Calculated properties

Formula & Space group & System & Functional & Remark & Result \\
\hline
IrTiSi & P31m & substitutional manganese on the titanium site (MnTi), site fraction 1/9 & GGA-PBEsol & - & substitution energy E_sub 1.74 eV \\
InZn₂Sc₃ & P4/mmm & (110) slab, 11.7 Å thick & HSE & - & E_vac − EF 3.98 eV \\
AgAu₂Nb & - & (110) film, around 8 angstroms thick, outermost silver swapped out for copper & r²SCAN & doubtful & near-Fermi-level density of states (DOS, window half-width ≈ 0.2 eV) 0.773 states/eV per atom \\
La3B2N4 & Immm & F substituting for N, 1 in 16 & GGA-PBEsol & - & near-Fermi-level density of states (DOS, window half-width ≈ 0.4 eV) 0.172 states/eV per atom \\
AlY & Pm3̄m & - & vdW-DF-cx & - & volume per atom 22.8 Å3/atom \\
AgTi₂ & I4/mmm & substitutional rhenium on the titanium site (ReTi), site fraction 1/18 & MS1 & doubtful: it includes the strain energy of another functional's geometry & substitution energy E_sub 1.16 eV \\
Fe6GeGa & P-6m2 & - & MS-PBEl & - & magnetic moment per atom 1.64 μ_B/atom \\
Pb₂SeTe & I4₁/amd & (100) slab, 6.3 Å thick & DFT-LDA & - & valence band maximum below the vacuum level 4.70 eV \\
Hg₆BeTe₇ & R3 & neutral beryllium self-interstitial (Beᵢ), supercell size: 28 atoms, reference: pure elements & GGA-PBEsol & - & ΔEf 1.15 eV \\
GaRh₂Ir₄Mo & P4/mmm & - & GGA-PBEsol & - & calculated band-gap energy 0.00 eV \\
KLiRhF6 & P312 & neutral H interstitial, 27-atom cell & r²SCAN & - & net spin magnetization integrated over the cell 2 μB; highest spin moment of any atom 0.568 μB \\
Al₂GaNiPd₂Hf₃ & Amm2 & (010) slab, 18.2 Å thick & HSE & - & E_vac − EF 4.14 eV \\
TiNbGaAl & Pmmm & Pb substituting for Ga, 1 in 8 & HISS & - & near-Fermi-level density of states (DOS, window half-width ≈ 0.4 eV) 0.387 states/eV per atom \\
AlGa₂PAs₂ & Cm & substitutional antimony on the arsenic site (SbAs), site fraction 1/10 & r²SCAN & - & substitution energy E_sub 0.81 eV \\
V₂MgCa₂O₈ & R3̄m & - & HSE & - & strong-absorption onset (α = 10 μm⁻¹) 5.409 eV; R at 589 nm 10.62 %; index of refraction n for 589 nm light 1.967; extinction coefficient k at 589 nm 0.000; index of refraction n for 193 nm light 2.025; extinction coefficient k at 193 nm 0.658 \\
Al₃Zn₄CuLa₂ & P4̄m2 & - & DFT-LDA & - & near-Fermi-level density of states (DOS, window half-width ≈ 0.4 eV) 0.481 states/eV per atom \\